DFT results

Formula & Method & Remark & Energy of O(ads) [eV] \\
\hline
Pt/Rh(111) at −2% strain, 250 °C, 10000 Pa & RPBE & counted from water less hydrogen & 2.13 \\